Computed values

Task: estimate the GGA-PBEsol result for a free-standing 2D crystal of ScOBr.
Answer: ionisation energy 7.24 eV

Task: estimate the HISS result for alpha-Cu₂V₂O₇(010) surface (t_film = 5.1 Å) (remark: not the ground state).
Answer: ionisation energy 8.93 eV

Q: What does r²SCAN give for Cd₄SnS₄Se(11-20) surface in R3m, rhombohedral (t_film = 5.8 Å) (remark: doubtful: the cell's symmetry or starting geometry may have kept it from a lower structure)?
A: The ionisation energy is 4.76 eV.

Task: estimate the LDA result for a sheet of Hf2TiS2Se4.
Answer: ionisation energy 5.79 eV

Q: What does HSE12s give for a film, in (100) orientation, of ordered Sc₀.₂In₀.₈N (film thickness ~7 Å, {310}-oriented with respect to the parent cubic axes, Y in place of the outermost In)?
A: The ionisation energy is 3.86 eV.

Q: What does GGA-PBEsol give for LaAs₂(001) surface in P2₁/c, monoclinic (t_film = 15.2 Å)?
A: The ionisation energy is 3.51 eV.

Q: What does HSE give for Mg₂GeO₄(110) surface in Pbam, orthorhombic (t_film = 8.9 Å)?
A: The ionisation energy is 6.00 eV.

Q: What does r2SCAN+D3(BJ) give for Cs₂InBiI₆(10-10) surface in R-3, rhombohedral (t_film = 5.1 Å)?
A: The ionisation energy is 5.09 eV.

Q: What does HSEsol give for AcZnAsO(100) surface in P4/nmm, tetragonal (t_film = 8.3 Å)?
A: The ionisation energy is 3.98 eV.

Task: estimate the rVV10 result for a sheet of Hf2SSe3 in P21/m (2 layers).
Answer: ionisation energy 5.78 eV

Q: What does r²SCAN give for Mg₂CuInS₄(100) surface in I-42m, tetragonal (t_film = 14.0 Å)?
A: The ionisation energy is 5.15 eV.

Q: What does rSCAN give for Al₂O₃(010) surface in P2₁/c, monoclinic (t_film = 12.0 Å)?
A: The ionisation energy is 7.68 eV.

Q: What does LDA give for ordered PbS₀.₇₅Se₀.₂₅(010) surface in P2₁/m, monoclinic (t_film = 8.4 Å)?
A: The ionisation energy is 4.85 eV.

Q: What does LDA give for the (010) surface of HfSnSe2Te2 in C2/m (7.7 Å film)?
A: The ionisation energy is 5.38 eV.

Task: estimate the HSE result for ordered In₀.₆Ga₀.₄P(010) surface in Imm2, orthorhombic (t_film = 10.1 Å).
Answer: ionisation energy 5.44 eV

Task: estimate the r2SCAN+rVV10 result for a free-standing 2D crystal of Ge₂Bi₂Se₅ in P-3m1, trigonal (2-layer stack).
Answer: ionisation energy 5.48 eV